Simulation summary

| Formula | Space group | System | Theory | Remark | Result | expt. |
|---|---|---|---|---|---|---|
| Sn$_{4}$PdIr$_{2}$ | R-3m | Cd-for-Sn substitution (CdSn) (6-fold site), 1 in every 16 substituted | r2SCAN | - | lattice parameter a 4.206 Å; c-axis lattice parameter 28.22 Å; average distance from the dopant site to its 6 nearest neighbors 2.850 Å; ΔV/V (per-atom volumes) -0.045 % | - |
| AlScO$_{3}$ perovskite | Pnma | Lu-for-Sc substitution (LuSc), 1 in every 8 substituted | r2SCAN+rVV10 | - | calculated widest band gap in the vicinity of the Fermi level 5.149 eV; calculated E$_{gap}$ (HOMO-LUMO) 5.149 eV | - |
| Rb2PoBr6 | Fm-3m | Te substituting for Po, 1 in 4 | HSE06 | - | calculated widest band gap in the vicinity of the Fermi level 2.872 eV; calculated E$_{gap}$ (HOMO-LUMO) 2.872 eV | - |
| zinc-blende CdS | F-43m | I-for-S substitution (IS), 6.25% I doping | HSE06 | - | calculated widest band gap in the vicinity of the Fermi level 1.944 eV; calculated E$_{gap}$ (HOMO-LUMO) 0.000 eV | undoped CdS (sphalerite, F-43m): band gap 2.42 eV (298 K) |
| In4Ga2Se5S | P3m1 | neutral S-on-Se antisite (site 2 of 5), 36-atom cell, from the pure elements | LDA | doubtful: it includes the strain energy of another functional's geometry | formation enthalpy -0.3 eV | - |
| Zn$_{2}$Cd$_{5}$S$_{4}$Se$_{3}$ | R3m | neutral vacancy on the Cd sublattice (VCd) (site 5 of 5), 42-atom supercell | r2SCAN | - | mean outward NN displacement Δr around the defect -0.284 Å; maximum atomic displacement in the host lattice 0.291 Å | - |
| Ga$_{3}$In$_{4}$BP$_{8}$ | P2 | neutral vacancy on the P sublattice (VP) (site 3 of 4), pure-element reservoirs, 32-atom supercell | r2SCAN | - | formation enthalpy 2.3 eV | - |
| YScSe2 | P4/mmm | - | LDA | - | density of states within about 0.4 eV of the Fermi energy 0.633 states/eV per atom | - |
| ScYSb | P4/nmm | - | PBEsol | - | volume per atom 25 Å³/atom | - |
| In$_{2}$Hf$_{6}$S(111) surface | Fm-3m | 15.8 Å thick | r2SCAN | - | calculated E$_{g}$ 0.0 eV | - |
| epsilon-TiO | - | Mg-for-Ti substitution (MgTi) (6-fold site), 1 in every 18 substituted | PBEsol | - | density of states within about 0.4 eV of the Fermi energy 0.174 states/eV per atom | - |
| ZnCa$_{2}$NSb | P4/mmm | neutral vacancy on the Zn sublattice (VZn), 30-atom supercell | LDA | - | density of states within about 0.4 eV of the Fermi energy 0.248 states/eV per atom | - |
| La5PAs4 | Immm | (010) surface, 9.1 Å film | HSE06 | - | calculated direct gap E$_{g}$,dir 0.180 eV | - |
| CsTe$_{2}$O$_{6}$ | Fd-3m | neutral vacancy on the Cs sublattice (VCs), 36-atom supercell | r2SCAN | - | mean outward NN displacement Δr around the defect 0.012 Å; maximum atomic displacement in the host lattice 0.129 Å | - |
| Fe$_{3}$Ta$_{2}$Ti | P4/mmm | neutral vacancy on the Ti sublattice (VTi), 24-atom supercell | PBEsol | - | density of states within about 0.4 eV of the Fermi energy 0.784 states/eV per atom; spin polarization near E$_{F}$ 33.30 %; total spin moment m$_{s}$ of the cell 3.416 Bohr magnetons; highest spin magnetic moment among all atomic sites 0.924 Bohr magnetons | - |
| IrLaH$_{6}$ | R-3m | Hf-for-La substitution (HfLa), 1 in every 4 substituted | HSE06 | - | calculated widest band gap in the vicinity of the Fermi level 2.046 eV; calculated E$_{gap}$ (HOMO-LUMO) 0.000 eV | - |